Computed values

Hf1 Mo1 N2 (P6̄m2, #187) was studied in MACE-MPA-0 (machine-learned potential) (remark: doubtful: it relaxed to a cell whose proportions differ from the given one's by over 8%; without LO-TO splitting), where its top zone-centre optical mode equals 440 cm^-1.
A two-dimensional (2D) nanosheet of Cl2 Nb1 S2 (C2/m, #12) (2 layers) was studied in PBE+D3(BJ), where its cleaving energy equals 0.29 J/m².
Within PBEsol, the In(Ge) defect in ordered Ge₀.₅Si₀.₅O₂ (I4₁md, #109) (1 in 6) is found to have a calculated widest band gap in the vicinity of the Fermi level of 2.883 eV and a calculated HOMO-LUMO gap of 0.000 eV.
2H-niobium disulfide (P6₃/mmc, #194) was studied in LDA (remark: doubtful: it includes the strain energy of another functional's geometry), where its enthalpy of formation equals -1.22 eV atom⁻¹. Experimentally, NbS2 (phase not stated) has a formation enthalpy of -356 kJ/mol (298.15 K).